Compound, Symmetry, Case, Theory, Remark, Isotropic ⁷³Ge hyperfine coupling a [MHz], Axial ⁷³Ge hyperfine coupling b (A∥ = a + 2b) [MHz]
zinc-blende SiGe, F-43m, "interstitial C, an ordered alloy, charge +1, spin 1/2, about C2v symmetry, nucleus: Ge with 4 Si at 2.38 to 2.40 Å, 3.33 Å from the atom with the most spin, mean of 4 alike", HSE06, "sensitive to the k-mesh; rough, as it's sensitive to the k-mesh; the isotropic part lacks core polarization", -12.0, -2.38